DFT results

TaCuGe2 in P4/nmm, tetragonal, neutral tantalum-site vacancy, 32-atom supercell, referenced to the pure elements
functional: MACE-MPA-0 (machine-learned potential)
E_f: 1.4 eV

Y5ScN6 in C2/m, monoclinic, silicon at the nitrogen position (site 2 of 2), substituted fraction x = 1/24
functional: DFT-r2SCAN
computed electronic gap between occupied and empty levels: 0.000 eV